According to DFT-PBEsol, Cl diffusion along the Σ5 (001) twist grain boundary in bcc Mo (remark: the same calculation in r2SCAN missed its lab check) has a segregation energy relative to the most stable site in bulk Mo (negative = favourable) of -1.88 eV.